{"formula": "CdZn3S3Se", "sg": "Cm", "case": "(010) surface, 5.9 Å film", "xc": "N12-SX", "calculated E_gap [eV]": 3.47}
{"formula": "Zr2CoGe2", "sg": "C2/m", "case": "Hf substituting for Zr (15-fold site), 12.5% Hf", "xc": "r²SCAN", "lattice parameter a [Å]": 9.876, "lattice constant b [Å]": 3.958, "lattice constant c [Å]": 9.631, "mean dopant-site bond length (CN = 15) [Å]": 3.030, "change in cell volume per atom [%]": -0.426}
{"formula": "Rb4AuBr2Cl", "sg": "P2/m, #10", "xc": "r²SCAN", "Voigt–Reuss–Hill shear modulus [GPa]": 6.92, "modulus of elasticity (Hill average) [GPa]": 17.80, "Hill-averaged Poisson ratio": 0.287, "polycrystalline longitudinal sound velocity [km/s]": 2.475, "transverse acoustic velocity vT in polycrystalline form [km/s]": 1.353, "Debye characteristic temperature from elastic data [K]": 131.0}
{"formula": "FeCoNi3", "sg": "I4mm, #107", "case": "(110) face, 5.2 Å thick", "xc": "HISS", "calculated E_gap [eV]": 0.00}
{"formula": "Ag7Cu2", "sg": "C2/m, #12", "case": "neutral vacancy on the Cu sublattice, 36-atom supercell", "xc": "HSE", "density of states N(E) averaged over approximately EF ± 0.4 eV [states/eV per atom]": 0.245}
{"formula": "Sc6Si2Te3Se", "sg": "P-1, #2", "case": "neutral antisite Te on the Sc sublattice (next to 1 Se, 2 Si and 3 Te), 36-atom supercell", "xc": "GGA-PBEsol", "density of states N(E) averaged over approximately EF ± 0.4 eV [states/eV per atom]": 0.363}
{"formula": "BaSrPtO3", "sg": "C2/m, #12", "case": "P-on-O substitution (site 2 of 3), 1 out of 18", "xc": "GGA-PBEsol", "energy of substitution [eV]": 4.63}
{"formula": "ZrTiNi2Ge2", "sg": "P-4m2, #115", "xc": "LDA", "bulk modulus B0 [GPa]": 166}
{"formula": "SrCu2O2", "sg": "I41/amd, #141", "case": "Zr-on-Sr substitution, 1 out of 6", "observed": "undoped SrCu2O2 (I41/amd): band gap = 3.3 eV (298 K)", "xc": "DD-r2SCANH", "calculated widest gap in the density of states around EF [eV]": 1.465, "calculated gap between the highest occupied and lowest unoccupied levels [eV]": 1.465}
{"formula": "CaTi2O4-type MgAl2O4", "case": "Cd-on-Mg substitution, 1 out of 6", "xc": "HSE", "calculated widest gap in the density of states around EF [eV]": 6.298, "calculated gap between the highest occupied and lowest unoccupied levels [eV]": 6.298}
{"formula": "RuZn2Si", "sg": "P63/mmc, #194", "xc": "PET-OMat-S (machine-learned potential)", "E_form [eV per atom]": -0.25}
{"formula": "SnGeSe3", "sg": "P-31m, #162", "case": "2D sheet, 1 layer thick", "xc": "LDA", "density of states N(E) averaged over approximately EF ± 0.2 eV [states/eV per atom]": 0.533}